First-principles data

r2SCAN+U predicts that KSrCrF6 (P-31c) has a magnetization of 0.23 T.
r2SCAN+rVV10 gives Bi2Sn2Y5 (Cmce, no. 64) a magnetization of 0.046 T and a spin polarization at the Fermi level of 60 %.
r2SCAN+rVV10 predicts that Ni(NH3)4(SCN)2 (C2/m, no. 12) has a magnetization of 0.097 T.
r2SCAN+rVV10 gives NP2SSr6 (P21/c, no. 14) a magnetization of 0.041 T and a spin polarization at the Fermi level of 91 %.
r2SCAN+rVV10 gives CsKReS4 (P21/m, no. 11) a magnetization of 0.056 T and a spin polarization at the Fermi level of 100 %.
r2SCAN+U predicts that F5O7V6 (P1, no. 1) has a magnetization of 0.66 T.
r2SCAN+rVV10 predicts that EuP2S7Tl2 (P-1, no. 2) has a magnetization of 0.24 T and a spin polarization at the Fermi level of 85 %.
r2SCAN gives Ba3Ga4Zn2 (P-6m2, no. 187) a magnetization of 0.006 T and a spin polarization at the Fermi level of -16 %.